Calculated properties

ωB97M-V//ωB97X-D3(BJ) gives gaseous BeBr (name: beryllium monobromide) a Be 2s share of the extra electron's orbital in the relaxed anion of 75 %, a Br 4p share of the extra electron's orbital in the relaxed anion of 10 %, a share of the extra electron's orbital in the relaxed anion that lies outside the free atoms' occupied shells of 13 % and a root-mean-square radius of the extra electron's orbital in the relaxed anion of 2.1 Å.
ωB97M-V//ωB97X-D3(BJ) predicts that gaseous BeF (name: beryllium monofluoride) has a Be 2s share of the extra electron's orbital in the relaxed anion of 79 %, a share of the extra electron's orbital in the relaxed anion that lies outside the free atoms' occupied shells of 17 % and a root-mean-square radius of the extra electron's orbital in the relaxed anion of 2.1 Å.